hydrogen interstitial near the heterointerface of an amorphous SiO2 film on amorphous InGaZnO4, 4.1 Å into the amorphous SiO2 from interface 2, bonded to 1 O at charge +1, bonded to 1 Si at charge -1 | TASK (remark: one site in one model; one charge is only metastable; not converged with the cell's size; the same calculation in HSE06 missed its lab check) | thermodynamic charge-state transition energy (+1/-1) measured from the valence band top of amorphous InGaZnO4: 2.58 eV
Al on Ga's site with added F near the interface of amorphous Al2O3 on amorphous InGaZnO4, 0.4 Å into the amorphous InGaZnO4 from interface 1 | HSE06 (remark: one site in one model; includes a wider rearrangement of the stack; this method missed its lab check) | thermodynamic charge-state transition energy (+1/-1) measured from the valence band top of amorphous InGaZnO4: 1.46 eV